Calculated properties

[HSE] Cs2ThBr3Cl2I (No. 42) (remark: doubtful: it includes the strain energy of another functional's geometry): energy of mixing from Cs2ThBr5I and Cs2ThCl5I in the I4mm structure = -0.839 meV/atom
[MACE-MPA-0 (machine-learned potential)] Cs2ThBrCl4I (I4mm) (remark: doubtful: the cell and its end members may not have kept one structure): energy of mixing from Cs2ThBr5I and Cs2ThCl5I in the I4mm structure = -0.754 meV/atom